Task: estimate the r2SCAN result for interstitial C at the asymmetric 61.9° grain boundary (1 -5 5)/(-7 -1 1) (Σ17) in bcc Mo (site ranked 2 of 64 from the most stable by a learned potential, 0.71 solute atoms per nm²) (remark: not checked against measurements).
Answer: binding energy relative to the solute's most stable bulk Mo site, negative when bound -2.04 eV